Simulation summary

r2SCAN+U run on orthorhombic Tl2CrSnF6 (Pmmn) finished: 5s-projected electron count per Sn site in the occupied bands = 1.6, occupied Sn 5s band centre relative to the VBM = -5.50 eV, 5p-projected electron count per Sn site in the occupied bands = 0.9, occupied Sn 5p band centre relative to the VBM = -5.71 eV, 2p-projected electron count per F site in the occupied bands = 5.6, occupied F 2p band centre relative to the VBM = -5.91 eV
DFT (r2SCAN) run on hexagonal La2Cu6P3 (P-62m) finished: 3p-projected electron count per P site in the occupied bands = 4.0, normalized first moment of the occupied P 3p projected density of states about E_F = -3.97 eV
DFT (r2SCAN) run on orthorhombic Zr3CoB7 (Cmcm) finished: 4d-projected electron count per Zr site in the occupied bands = 3.0, normalized first moment of the occupied Zr 4d projected density of states about E_F = -3.41 eV, 3d-projected electron count per Co site in the occupied bands = 7.7, normalized first moment of the occupied Co 3d projected density of states about E_F = -2.62 eV, 2p-projected electron count per B site in the occupied bands = 2.5, normalized first moment of the occupied B 2p projected density of states about E_F = -4.94 eV
DFT (r2SCAN) run on Ho4O4(BO3)Cl (P21/c) finished: 3p-projected electron count per Cl site in the occupied bands = 5.5, occupied Cl 3p band centre relative to the VBM = -2.02 eV
r2SCAN+U run on GeV3O9 (Cc) finished: 4s-projected electron count per Ge site in the occupied bands = 0.5, occupied Ge 4s band centre relative to the VBM = -9.45 eV, 4p-projected electron count per Ge site in the occupied bands = 0.8, occupied Ge 4p band centre relative to the VBM = -6.76 eV, 3d-projected electron count per V site in the occupied bands = 2.9, occupied V 3d band centre relative to the VBM = -5.05 eV
DFT (r2SCAN) run on tetragonal Ti2Fe2CoPtAl2 (P-4m2) finished: 3d-projected electron count per Ti site in the occupied bands = 2.9, normalized first moment of the occupied Ti 3d projected density of states about E_F = -2.30 eV, 3d-projected electron count per Fe site in the occupied bands = 7.0, normalized first moment of the occupied Fe 3d projected density of states about E_F = -1.51 eV, 3d-projected electron count per Co site in the occupied bands = 7.9, normalized first moment of the occupied Co 3d projected density of states about E_F = -2.19 eV
r2SCAN+rVV10 run on triclinic C16H26N2S2 (P-1) finished: 3p-projected electron count per S site in the occupied bands = 3.8, occupied S 3p band centre relative to the VBM = -3.86 eV
DFT (r2SCAN) run on tetragonal Fe10ZnAl5 (I422) finished: 3d-projected electron count per Fe site in the occupied bands = 6.8, normalized first moment of the occupied Fe 3d projected density of states about E_F = -2.68 eV, 3d-projected electron count per Zn site in the occupied bands = 9.9, normalized first moment of the occupied Zn 3d projected density of states about E_F = -7.79 eV, 3p-projected electron count per Al site in the occupied bands = 2.7, normalized first moment of the occupied Al 3p projected density of states about E_F = -3.64 eV
DFT (r2SCAN) run on orthorhombic Sc3MgGa (Cmcm) finished: 3d-projected electron count per Sc site in the occupied bands = 1.9, normalized first moment of the occupied Sc 3d projected density of states about E_F = -1.18 eV, 4s-projected electron count per Ga site in the occupied bands = 1.3, normalized first moment of the occupied Ga 4s projected density of states about E_F = -6.42 eV, 4p-projected electron count per Ga site in the occupied bands = 3.1, normalized first moment of the occupied Ga 4p projected density of states about E_F = -2.12 eV
r2SCAN+rVV10 run on C16H28N10O10Zn (P-1) finished: 2p-projected electron count per N site in the occupied bands = 3.2, occupied N 2p band centre relative to the VBM = -4.68 eV, 1s-projected electron count per H site in the occupied bands = 0.5, occupied H 1s band centre relative to the VBM = -6.51 eV
DFT (r2SCAN) run on rhombohedral Ti4WC5 (R-3m) finished: 3d-projected electron count per Ti site in the occupied bands = 2.7, normalized first moment of the occupied Ti 3d projected density of states about E_F = -3.60 eV, 5d-projected electron count per W site in the occupied bands = 4.6, 2p-projected electron count per C site in the occupied bands = 3.4, normalized first moment of the occupied C 2p projected density of states about E_F = -3.83 eV
DFT (r2SCAN) run on orthorhombic TiMoB2 (Pmc21) finished: 3d-projected electron count per Ti site in the occupied bands = 2.8, normalized first moment of the occupied Ti 3d projected density of states about E_F = -2.58 eV, 4d-projected electron count per Mo site in the occupied bands = 5.2, normalized first moment of the occupied Mo 4d projected density of states about E_F = -3.14 eV, 2p-projected electron count per B site in the occupied bands = 2.5, normalized first moment of the occupied B 2p projected density of states about E_F = -4.43 eV